Task: estimate the HSE06 result for Gd-site Er in perovskite gadolinium scandium oxide (substitution level 1/8).
Answer: theoretical energy separation between the highest filled and lowest empty states 5.711 eV, total spin magnetic moment of the cell 52 μ_B and maximum site-projected spin moment 6.847 μ_B

Task: estimate the GAM result for Sb-site Ge (site 5 of 5) in monoclinic As2Ga7Sb5 (Cm) (substitution level 1/15).
Answer: theoretical energy separation between the highest filled and lowest empty states 0.000 eV

Task: estimate the AM05 result for a neutral vacant Sb site (site 4 of 4) in orthorhombic ordered In0.875Al0.125Sb (Amm2) (supercell of 32 atoms).
Answer: theoretical energy separation between the highest filled and lowest empty states 0.000 eV

Q: What does HSE06 give for a neutral vacant As site (site 2 of 2) in monoclinic AsCl2Hg2 (C2/m) (supercell of 40 atoms)?
A: The theoretical energy separation between the highest filled and lowest empty states is 0.145 eV and the maximum site-projected spin moment is 0.112 μ_B.

Q: What does optB86b-vdW give for Cu-site As in cubic tricopper nitride (Cu3N) (Pm-3m) (substitution level 1/24)?
A: The theoretical energy separation between the highest filled and lowest empty states is 0.000 eV.

Q: What does SOGGA11 give for Ge-site Al (site 3 of 5) in hexagonal Ge5Sn (P63mc) (substitution level 1/40)?
A: The theoretical energy separation between the highest filled and lowest empty states is 0.000 eV.

Task: estimate the r2SCAN result for Te-site Sb (next to 6 Pb) in rhombohedral PbSeSnTe (R-3m) (substitution level 1/8).
Answer: theoretical energy separation between the highest filled and lowest empty states 0.000 eV

Q: What does HISS give for Al-site Ge in a sheet of Al2MgSe4 (substitution level 1/8)?
A: The theoretical energy separation between the highest filled and lowest empty states is 0.000 eV.

Q: What does HSE06 give for Sb-site Sn in tetragonal ordered InAs0.2Sb0.8 (I-4) (substitution level 1/12)?
A: The theoretical energy separation between the highest filled and lowest empty states is 0.000 eV.

Q: What does rSCAN give for Se-site P (site 1 of 3) in orthorhombic ordered Cd0.25Hg0.75Se (Pmn21) (substitution level 1/16)?
A: The theoretical energy separation between the highest filled and lowest empty states is 0.000 eV.

Task: estimate the r2SCAN0 result for O-site N (site 2 of 2) in monoclinic FNaO4SZn (C2/c) (substitution level 1/16).
Answer: theoretical energy separation between the highest filled and lowest empty states 4.077 eV, total spin magnetic moment of the cell 1 μ_B and maximum site-projected spin moment 0.563 μ_B

Q: What does r2SCAN give for Mg-site P in CaTi2O4-type magnesium aluminium oxide (with 16.7% phosphorus)?
A: The theoretical energy separation between the highest filled and lowest empty states is 1.742 eV.